Simulation summary

| Formula | Case | Method | Remark | Result |
|---|---|---|---|---|
| transition state 1 of the SiH(GeH3)2-OH + HF2⁻ reaction in water (Si–O scission, cluster model of SiGe) | 3 further explicit waters, etchant at 1 mol/L, associative path; at this point: Si-F forms | ωB97M-V/SMD//B3LYP-D4 | - | Wiberg bond index of the Si–O bond to the leaving group 0.71; charge of the central Si in Knizia's intrinsic atomic orbital scheme 0.87 e; intrinsic atomic orbital (IAO) charge of the departing oxygen -0.88 e; Si-F Wiberg bond order (forming bond) 0.20 |
| the aqueous oxidation of the Si-H bond of SiH(SiH3)2-H (a cluster model of silicon) by H2O2 | 1 further explicit water, etchant at 1 mol/L, multistep oxidation | PBE0-D3(BJ)/SMD//B3LYP-D4 | this method missed its lab check | largest free energy barrier at 25 °C measured from the reactants or any preceding minimum 145.7 kJ mol⁻¹; log10 k (Eyring, per bond, k in s⁻¹, 25 °C, 1 M etchant) -12.7 |
| amorphous HfO2 surface carrying 6.7 × 10¹⁴ OH/cm² | band of the antisymmetric Hf-O stretch of O bonded to two Hf (mixed with the bend of OH bonded to two Hf; one mode per cell) at the reacting site after the step O-H* + HfCl4 → O-HfCl3* + HCl, 1.2 nm² surface cell | PBEsol | not checked against measurements; one small patch, and a learned potential made the glass; the product may have lower forms; rough, from few k-points | IIR per cell (in-plane, x + y) 510 km/mol |
| amorphous In-Zn oxide (In:Zn = 1:3) | In atom (bonded to 5 O; 3.29 Å from the defect) at an O vacancy holding two H (charge +2; as one H on metal and a hydroxyl; the missing O was bonded to 1 In and 3 Zn; nearest metals In at 1.9 Å, Zn at 2.2 Å, Zn at 2.2 Å, Zn at 2.3 Å and In at 3.3 Å) | r²SCAN | such values missed their lab check, which had only other elements; a learned potential made the glass | ¹¹⁵In nuclear quadrupole coupling constant (C_Q) 290 MHz; η (EFG) 0.70 |
| α-quartz SiO2 | defect pair of substitutional Hf on the Si site and substitutional P on the Si site, charge 0, spin 1/2, about C1 symmetry, nucleus: O with 1 Si at 1.62 Å and 1 P at 1.65 Å, 1.65 Å from the atom with the most spin | r2SCAN on HSE06 geometries | this charge is never the stable one; in a test radical the isotropic part was over 25% off the all-electron value | a_iso(¹⁷O) -184 MHz; ¹⁷O anisotropic HFCC A_aniso (A∥ = A_iso + 2A_aniso) -22.0 MHz |
| amorphous In-Ga-Zn oxide (In:Ga:Zn = 10:1:1) | O atom (neighbours In at 2.00 Å (which has 5 O), In at 2.09 Å (5 O), In at 2.12 Å (6 O)), defect-free, quenched sample 7, 1 eV broadening, energy scale calibrated to ZnO's measured peak | LAK with a full core hole on r2SCAN geometries | not checked against measurements; a learned potential made the glass | O K-edge absorption intensity at the top of peak 1 of 4 (as a cross section) 0.96 Mb; maximum cross-section σ_max of O K-edge absorption peak 2 of 4 0.60 Mb; O K-edge NEXAFS cross section at the 3rd of 4 maxima 0.52 Mb; O K-edge absorption cross section at the 4th of 4 peaks 0.49 Mb |
| polar Pca2_1 ZrO2(001) slab between the (110) faces of two tungsten electrodes shorted together | 8 cation planes thick, bcc W strained to fit the film, abrupt single-domain model, polarization counted from cubic fluorite, with 1/2 O removed for each outermost cation at its top interface, polarized toward the top interface | r2SCAN+rVV10 | the same calculation in HSE06 missed its lab check | n-type Schottky barrier with polarisation pointing away from the interface 1.53 eV; electron Schottky barrier height with polarization pointing toward the interface 1.34 eV; Φp (P pointing away from the interface) 2.89 eV; p-type SBH (polarization into the interface) 3.08 eV |
| Si(100)-(2×1), with one Cl on each dimer atom | F atom (in F5Ta; bonded to Ta; F-Ta 1.83 Å) of reacted TaF5 (turned into ClF5Ta (with Cl from the slab, on Si)), coverage 0.85 per nm² | PBEsol ΔSCF on r2SCAN+rVV10 geometries | its lab check passed, but had no case like this; other products may be lower | EB(F 1s) (adsorbate-free surface E_vac = 0, calibrated to one experimental line) 691.79 eV |